Computed values

[r2SCAN+rVV10 with HSE06 band edges] tungstenite (WS2) in P6_3/mmc, Br_S center (remark: such peaks were too low in GaN; this method missed its lab check on levels): luminescence band maximum for radiative capture of a hole by the defect with charge 0 = 0.97 eV
[r2SCAN+rVV10] Mo_6 cluster on the clean GaN(10-10) surface, lowest heaped or upright form: smallest Mo-Mo separation within the cluster = 2.20 Å, shortest distance to a surface N atom = 1.97 Å, cluster charge by Bader (QTAIM) partitioning = 1.73 e, ms of the cluster (Hirshfeld, net) = 0.1 μ_B, energy to detach the cluster from the support with its shape held frozen (positive if bound) = 10.36 eV
[LAK + Boltzmann transport with a constant mean free path] Hf2Ga in I4/mcm, r2SCAN structure (remark: the same calculation in r2SCAN missed its lab check): ordinary Hall coefficient for B ∥ a and ωcτ ≪ 1 at 295 K (RH < 0 for electrons) = 0.508 ×10⁻¹⁰ m³/C, ordinary part of the weak-field Hall coefficient at 295 K for H//c (RH < 0 if electron-like) = 5.04 ×10⁻¹⁰ m³/C, direction-averaged ordinary low-field Hall coefficient RH at 295 K (negative for electrons) = 2.02 ×10⁻¹⁰ m³/C
[CCSD(T)//ωB97X-D3(BJ)] the gas-phase dissociative ionization e⁻ + AlS → Al + S⁺ + 2 e⁻ (remark: not checked against measurements): thermochemical reaction threshold ΔE(0 K) = 14.36 eV
[PBE0-D3(BJ)/SMD//B3LYP-D4] Al-O bond-breaking step in the wet etch of Al(OH)2(H2O)-OSi(OH)3 (cluster model of Al silicate) by aqueous HF with H3O⁺, 3 further explicit waters, etchant at 1 mol/L, its parts already together, a path on which the metal first binds the new group (remark: this method missed its lab check; includes the metal's uptake of water; the metal may hold too few waters; forms with a further bridge, which can be much lower, were left out): G_rel of the product complex (25 °C, reference: infinitely separated reactants) = -46.4 kJ/mol
[PBEsol + Landauer transport] Mo at the (10-13)[1-210] symmetric tilt boundary in hexagonal close-packed Ru, substituting for Ru, 2.25 solute atoms per nm² (remark: the same calculation in r2SCAN missed its lab check on pure metals' clean boundaries; may not be converged): excess specific resistance relative to the clean boundary = 0.048 fΩ m², areal resistance = 0.368 fΩ m², average probability of electron reflection = 39.1 %, Landauer G/A = 1.064 ×10¹⁵ S/m²
[r2SCAN+rVV10] substrate-free HfO2 film with a thickness of 6 cation layers, cut parallel to the (001) plane of the polar Pca21 crystal, polar axis c, bare, faces named by its polarization as cut (remark: not checked against measurements; the film left that phase as it relaxed, and what it became depends on the search): effective co-ordination number of cation layer 1, counting inwards from the face with positive bound polarisation charge = 4.9, effective co-ordination number of cation layer 2, counting inwards from the face with positive bound polarisation charge = 6.4, effective co-ordination number of cation layer 3, counting inwards from the face with positive bound polarisation charge = 6.6, effective co-ordination number of cation layer 4, counting inwards from the face with positive bound polarisation charge = 6.6, effective co-ordination number of cation layer 5, counting inwards from the face with positive bound polarisation charge = 6.4, effective co-ordination number of cation layer 6, counting inwards from the face with positive bound polarisation charge = 4.9
[r2SCAN+rVV10] initially bare Si(100), with buckled dimers (p(2×2)), after adsorbing 1.7 HCl per nm², 1.18 nm² cell: back-bond scission count per cell = 0.0
[r2SCAN ΔSCF] bixbyite Y2O3, Zn_Y center, charge -1, on the Y site with 6 O at 2.28 Å, atom: O with 3 Y at 2.22 to 2.29 Å and 1 Zn at 2.27 Å, 2.3 Å from the defect (remark: such values missed their lab check): ΔEB(O 1s) relative to the perfect crystal = -0.63 eV, initial-state contribution to the O 1s core-level shift relative to the perfect crystal = -0.51 eV, final-state term of the O 1s CLS (referenced to the defect-free bulk) = -0.12 eV
[r2SCAN ΔSCF on r2SCAN+rVV10 geometries] bare β-Si3N4(0001), surface Si atom (bonded to 3 N; level with the adsorbate-free surface's top heavy atom) beside adsorbed atomic O, coverage 0.67 per nm² (remark: its lab check passed, but had no case like this; the surface is metastable, as it has a lower form; a bond of the surface opens): Si 2p3/2 BE (vs. E_vac of the adsorbate-free surface, one-point calibration to experiment) = 106.71 eV, binding energy offset of the silicon 2p3/2 photoemission peak from the substrate's own peak = -0.10 eV, initial-state Si 2p3/2 chemical shift referenced to the substrate signal = -0.01 eV, relaxation contribution to the Si 2p3/2 chemical shift with respect to the substrate peak = -0.09 eV
[CCSD(T)//ωB97X-D3(BJ)] insertion reaction MoOF4 + SiF2 → MoO(SiF3)F3 in the gas phase (remark: the same calculation in ωB97M-V missed its lab check on transition metals' reaction enthalpies): enthalpy change of the reaction at 298 K = -181.2 kJ/mol
[ωB97M-V//ωB97X-D3(BJ)] cleavage of the Ni(CO)3–C2H4 bond in gas-phase Ni(C2H4)(CO)3 (remark: not checked against measurements): bond dissociation energy (BDE) at 0 K = 0.63 eV
[DFT-r2SCAN] amorphous InGaZnO4, O atom (bonded to 1 In, 1 Ga and 1 Zn; to 2 Ga and 1 Zn without the defect; 3.05 Å from the defect) at an O vacancy holding one H (charge -1; as H on metal; the missing O was bonded to 1 In, 2 Ga and 1 Zn; nearest metals Ga at 1.8 Å, Ga at 2.1 Å, In at 2.3 Å, Zn at 2.4 Å and In at 3.7 Å) (remark: such values missed their lab check; a learned potential made the glass; metals trap two of the electrons, and in HSE06 such forms are almost never as stable as charge +1): ¹⁷O quadrupole coupling C_Q (eQV_zz/h) = -4.83 MHz, ηQ = 0.88
[r2SCAN+rVV10] a free-standing (001) film of 6 cation layers cut from tetragonal (P42/nmc) ZrO2, indexed on a 3.6 × 3.6 × 5.2 Å cell, at -3% biaxial strain, bare (remark: not checked against measurements): interlayer spacing between cation layers 1 and 2 (numbered from the surface, averaged over both faces) = 2.694 Å, interlayer spacing between cation layers 2 and 3 (numbered from the surface, averaged over both faces) = 2.666 Å, interlayer spacing between cation layers 3 and 4 (numbered from the surface, averaged over both faces) = 2.658 Å
[rev-vdW-DF2] IrI3 in Fddd: highest phonon wavenumber, LO-TO splitting not included = 177 1/cm, zero-point vibrational energy (ZPVE) = 0.021 eV/atom, S_vib at 298 K per mole of formula units = 178.0 J/(mol K)
[DFT-PBEsol] Ti_Si at the CoSi2(111) (Si-terminated)/TaN(0001) (WC-type, Ta-terminated) coincidence interface, one solute atom per 0.86 nm², matched at 7:12 surface cells, rotated by 10.9°, TaN strained by -2.2% and -2.2% (remark: not checked against measurements; an idealized interface, with no sites tried inside the TaN): min E_seg vs. substitutional solute in bulk CoSi2 (E_seg < 0: segregation favored) = -0.57 eV